[hybrid DFT (HSE06)] La2TaNbP4O24S2 (P1, no. 1): heat of formation = -2.48 eV per atom